Calculated properties

| Crystal | Symmetry | Theory | Second-order elastic constant C$_{33}$ [GPa] | Second-order elastic constant C$_{44}$ [GPa] | Second-order elastic constant C$_{66}$ [GPa] |
|---|---|---|---|---|---|
| pyrite-type NiS$_{2}$ | - | rVV10 | 147 | 53.5 | 53.5 |
| Bi4Si3O12 | I-43d | r2SCAN0 | 146 | 57.0 | 57.0 |